rhombohedral ordered Sc0.4In0.6N (space group R3m), (11-20) surface plane, 3.5 Å thick / PBEsol / surface energy: 1.4 J m⁻²